Calculated properties

| Formula | System | Theory | Remark | Site-averaged aa component of the Al Born effective charge tensor [e] | Average Z*$_{bb}$(Al) [e] | Average Born effective charge of Al along the c axis [e] | Site-averaged aa component of the Ti Born effective charge tensor [e] | Average Z*$_{bb}$(Ti) [e] | Average Born effective charge of Ti along the c axis [e] |
|---|---|---|---|---|---|---|---|---|---|
| BaTiO$_{3}$-based perovskite alloy with 6 Y on the Ba sublattice and 6 Al on the Ti sublattice per 8 formula units | one SQS supercell, zero stress, Cc symmetry, a$_{pc}$ ≤ b$_{pc}$ ≤ c$_{pc}$ | PBEsol on r2SCAN+rVV10 geometries | not checked against measurements | 2.94 | 3.24 | 3.24 | 6.61 | 5.17 | 5.17 |